Calculated properties

Q: What does GGA-PBE give for LiS [Fm-3m]?
A: The average volume per atom is 15.7 Å³ per atom.